DFT results

formula & case & functional & remark & result \\
\hline
α-cristobalite SiO2(101) surface with 4.9 OCH3 groups per nm² & surface C atom (bonded to 2 H and O, and to O of the adsorbate; 0.1 Å below the adsorbate-free surface's top heavy atom) beside reacted O2 (turned into HO2 (with H from the slab, on C)), θ = 0.61 nm⁻² & r2SCAN+rVV10 & other products may be lower & minimum bond distance r_min(C–H) 1.09 Å; largest bond length d(C–H) 1.10 Å; C–O bond length 1.40 Å; distance from surface C to the bonded O atom of the adsorbate 1.40 Å \\
clean (111) surface of rhodium & C atom (in a molecule with no bond to the surface; bonded to 3 H and C; one of 3 alike) of intact adsorbed GaEt3, θ = 1.01 nm⁻² & r2SCAN+rVV10 & at best metastable, as a reacted form is lower & minimum bond distance r_min(C–H) 1.09 Å; largest bond length d(C–H) 1.10 Å; C-C bond distance 1.52 Å; z − z(top heavy atom of the adsorbate-free surface) 3.3 Å \\
hydroxylated monoclinic ZrO2(-111) surface (4.5 bridging OH/nm²) & C atom (bonded to 3 H and Al; C-Al 1.99 Å) of intact adsorbed AlMe2Cl, θ = 0.75 nm⁻² & r2SCAN+rVV10 & partly dissociated, with a bond stretched by over 18%; a bond of the surface opens & minimum bond distance r_min(C–H) 1.09 Å; largest bond length d(C–H) 1.10 Å; z − z(top heavy atom of the adsorbate-free surface) 1.7 Å \\
bare monoclinic HfO2(001) & C atom (bonded to 3 H and In, and to Hf of the surface) of intact adsorbed InMe3, coverage 0.95 per nm² & r2SCAN+rVV10 & the surface is metastable, as it has a lower form & minimum bond distance r_min(C–H) 1.09 Å; largest bond length d(C–H) 1.10 Å; C–In bond length 2.48 Å; d(C–Hf_surf) 2.38 Å; z − z(top heavy atom of the adsorbate-free surface) 1.4 Å \\
clean (111) surface of copper & C atom (bonded to 2 H, N and C; one of 4 alike) of intact adsorbed Zr(NEtMe)4, θ = 0.67 nm⁻² & r2SCAN+rVV10 & - & minimum bond distance r_min(C–H) 1.10 Å; largest bond length d(C–H) 1.11 Å; C–N bond length 1.45 Å; C-C bond distance 1.51 Å; z − z(top heavy atom of the adsorbate-free surface) 3.3 Å \\
pristine (0001) facet of β-phase Si3N4 & C atom (in C2H5Ga; bonded to 3 H and C) of reacted GaEt3 (split into C2H5Ga (on N) and 2 × C2H5 (on Si)), θ = 0.67 nm⁻² & r2SCAN+rVV10 & the surface is metastable, as it has a lower form; other products may be lower & minimum bond distance r_min(C–H) 1.09 Å; largest bond length d(C–H) 1.16 Å; C-C bond distance 1.51 Å; z − z(top heavy atom of the adsorbate-free surface) 1.9 Å \\
bare TiN (100) substrate & C atom (bonded to 3 H and N; one of 4 alike) of intact adsorbed Hf(NEtMe)4, θ = 0.56 nm⁻² & r2SCAN+rVV10 & - & minimum bond distance r_min(C–H) 1.09 Å; largest bond length d(C–H) 1.10 Å; C–N bond length 1.47 Å; z − z(top heavy atom of the adsorbate-free surface) 2.9 Å \\
clean Ge(100)-p(2×2) with buckled dimers & C atom (in C2H6N; bonded to 3 H and N; one of 2 alike) of the adsorbed product of the step Ti(NMe2)4 → Ti(NMe2)3* + NMe2*, θ = 0.78 nm⁻² & r2SCAN+rVV10 & the product may have lower forms & minimum bond distance r_min(C–H) 1.09 Å; largest bond length d(C–H) 1.11 Å; C–N bond length 1.45 Å; z − z(top heavy atom of the adsorbate-free surface) 1.4 Å \\
F-terminated Si(100)-(2×1) (one F per dimer atom) & C atom (bonded to 3 H and Al; C-Al 1.97 Å; one of 2 alike) of intact adsorbed AlMe3, θ = 0.85 nm⁻² & r2SCAN+rVV10 & at best metastable, as a reacted form is lower & minimum bond distance r_min(C–H) 1.09 Å; largest bond length d(C–H) 1.10 Å; z − z(top heavy atom of the adsorbate-free surface) 0.6 Å \\
pristine α-Al2O3(0001) & C atom (bonded to 2 H, N and C; one of 2 alike) of intact adsorbed HNEt2, θ = 0.73 nm⁻² & r2SCAN+rVV10 & - & minimum bond distance r_min(C–H) 1.09 Å; largest bond length d(C–H) 1.10 Å; C–N bond length 1.50 Å; C-C bond distance 1.52 Å; z − z(top heavy atom of the adsorbate-free surface) 2.8 Å \\
Ir(111)-(2×2)-O (θ = 1/4, fcc sites) & C atom (bonded to 3 H and N; C-N 1.46 Å; one of 3 alike) of intact adsorbed Al(NMe2)3, θ = 0.98 nm⁻² & r2SCAN+rVV10 & - & minimum bond distance r_min(C–H) 1.09 Å; largest bond length d(C–H) 1.10 Å; z − z(top heavy atom of the adsorbate-free surface) 2.8 Å \\
a-Ta2O5 (4.7 OH/nm²) & C atom (in C4H12HfN2; bonded to 3 H and N; one of 4 alike) of the adsorbed product of the step O-H* + O-Hf(NMe2)3* → (O)2Hf(NMe2)2* + HNMe2 (earlier: Hf(NMe2)4 binds at O-H and loses NMe2 as HNMe2), θ = 0.79 nm⁻² & r2SCAN+rVV10 & one small patch, and a learned potential made the glass; the surface is metastable, as it has a lower form; the product may have lower forms & minimum bond distance r_min(C–H) 1.09 Å; largest bond length d(C–H) 1.10 Å; C–N bond length 1.45 Å; z − z(top heavy atom of the adsorbate-free surface) 2.5 Å \\
pristine (010) facet of β-phase Ga2O3 & C atom (in C2H5Zn; bonded to 2 H, C and Zn) of reacted ZnEt2 (split into C2H5Zn (on Ga and O) and C2H5 (on Ga)), θ = 0.73 nm⁻² & r2SCAN+rVV10 & the surface is metastable, as it has a lower form; other products may be lower & minimum bond distance r_min(C–H) 1.10 Å; largest bond length d(C–H) 1.11 Å; C-C bond distance 1.53 Å; C–Zn bond length 1.99 Å; z − z(top heavy atom of the adsorbate-free surface) 2.1 Å \\
TiO2(001) (anatase, hydroxylated, terminal OH at 4.7 nm⁻²) & C atom (in C4H12NSi; bonded to 2 H, N and C; one of 2 alike) of the adsorbed product of the step O-H* + SiH2(NEt2)2 → O-SiH2(NEt2)* + HNEt2, θ = 0.78 nm⁻² & r2SCAN+rVV10 & the real surface's full reconstruction is left out; the product may have lower forms & minimum bond distance r_min(C–H) 1.09 Å; largest bond length d(C–H) 1.10 Å; C–N bond length 1.46 Å; C-C bond distance 1.52 Å; z − z(top heavy atom of the adsorbate-free surface) 1.8 Å \\
bare AlN (10-10) substrate & C atom (bonded to 2 H, C and Ga; one of 2 alike) of intact adsorbed GaEt3, θ = 1.08 nm⁻² & r2SCAN+rVV10 & at best metastable, as a reacted form is lower & minimum bond distance r_min(C–H) 1.09 Å; largest bond length d(C–H) 1.10 Å; C-C bond distance 1.53 Å; C–Ga bond length 1.99 Å; z − z(top heavy atom of the adsorbate-free surface) 2.8 Å \\
Ru(0001) with a quarter monolayer of atomic oxygen adsorbed at hcp hollows in a (2×2) arrangement & C atom (bonded to 2 H, N and C; C-N 1.47 Å, C-C 1.52 Å) of intact adsorbed Hf(NEtMe)4, θ = 0.57 nm⁻² & r2SCAN+rVV10 & - & minimum bond distance r_min(C–H) 1.09 Å; largest bond length d(C–H) 1.14 Å; z − z(top heavy atom of the adsorbate-free surface) 1.4 Å \\
clean (110) surface of tantalum & C atom (bonded to 3 H and Si; one of 2 alike) of intact adsorbed SiMe2(NMe2)2, θ = 0.81 nm⁻² & r2SCAN+rVV10 & at best metastable, as a reacted form is lower & minimum bond distance r_min(C–H) 1.09 Å; largest bond length d(C–H) 1.10 Å; C–Si bond length 1.86 Å; z − z(top heavy atom of the adsorbate-free surface) 3.5 Å \\